Simulation summary

With PBEsol, we obtain for a two-dimensional (2D) nanosheet of Ge₂Al₂S₅ a calculated Eg of 0.00 eV.
Calculations on HfSi₂N₄ in #160 (-2% (112̄0) biaxial strain) with PBE yield a calculated Eg of 2.26 eV.
Calculations on AgCaP in P-62m with LDA (remark: doubtful: it includes the strain energy of another functional's geometry) yield an E_form of -0.83 eV/atom.
Calculations on ordered Zr₀.₅Hf₀.₅O₂ in #115 (under uniaxial strain of +2.4% in the [110] direction) with PBE yield a volume per atom of 11.6 Å^3/atom.
With rev-vdW-DF2, we obtain for NbHfSTe3 in P3m1 (on the lattice of NbReSTe3) a DOS near EF (about ±0.2 eV) of 0.969 states/eV per atom.
With rSCAN, we obtain for KCrO2 in C2/m (remark: doubtful) a mh* (harmonic average over directions) of 2.994 m_e.
With PBEsol, we obtain for ZrV3O8 in C2/m (-1% uniaxial strain along [010]) an a of 9.176 Å, a b-axis lattice constant of 5.856 Å, a c-axis length of 4.637 Å, a mass per unit volume of 4.960 g cm⁻³, an average nearest-neighbor distance ⟨dNN⟩ of 1.919 Å and a smallest first-neighbour distance of zirconium of 2.066 Å.
With PBEsol, we obtain for a sheet of PbO an E_vac − E_CBM of 2.04 eV.